First-principles data

With MS1, we obtain for La4FeOsRh2Si8 (space group Cm, no. 8) (remark: doubtful: it includes the strain energy of another functional's geometry) an E_mix (ref. La2FeRhSi4 and La2OsRhSi4, both Amm2) of -1.633 meV/atom.